Computed values

| formula | symmetry | case | functional | remark | result |
|---|---|---|---|---|---|
| K2Li3I5 | #12 | - | DFT (LDA) | doubtful: this method may have relaxed the cell to another structure than the given one | enthalpy of formation -1.82 eV atom⁻¹ |
| BaMgOS | #186 | - | DFT-PBEsol | - | low-frequency dielectric constant 9.7 |
| WRu2Cu | #225 | - | PET-OMat-S (machine-learned potential) | - | elastic stiffness constant C44 133.2 GPa; ν (Hill average) 0.365 |
| Zn2Ge2PAs3 | #5 | - | MS1 | - | cell volume per atom 22.0 Å³ per atom |
| AgTaWMo | #35 | - | EAM (force field) | - | lowest optical-branch frequency at the BZ center (negative for an imaginary mode) 52.57 1/cm |
| Pt7Zn | #225 | - | BEEF-vdW | - | theoretical energy band gap 0.00 eV |
| Li2PbI4 | #12 | - | rev-vdW-DF2 | - | theoretical smallest direct gap 2.622 eV |
| TiHf2B6 | #191 | - | PET-OMat-S (machine-learned potential) | without LO-TO splitting | top zone-centre optical mode 854 1/cm |
| Ta3TiV2N6 | #174 | - | PET-OMAD-S (machine-learned potential) | - | G_Hill 162.5 GPa; E_Hill 407.5 GPa; elastic stiffness constant C11 463.8 GPa; elastic stiffness constant C12 214.8 GPa; elastic stiffness constant C13 126.2 GPa; elastic stiffness constant C33 620.3 GPa |
| Ta2Nb2Pt | #8 | - | DFT (LDA) | - | mean density of states in a window of roughly ±0.2 eV centred on E_F 0.771 states/eV per atom |
| Mg2Cd2HgTe5 | #44 | (100) biaxial strain, ε = +0.8% | DFT-PBEsol | - | cell volume per atom 34.2 Å³ per atom |
| SrHfAu2Ga2 | #187 | - | DFT-PBEsol | - | resistivity–mean free path product in the basal plane 22.99 10⁻¹⁶ Ω m²; ρλ along the c-axis 25.49 10⁻¹⁶ Ω m²; ν (Hill average) 0.275; longitudinal acoustic velocity (polycrystalline average) 3.709 km/s; transverse acoustic velocity v_T in polycrystalline form 2.067 km/s; Debye temperature (elastic) 248.6 K |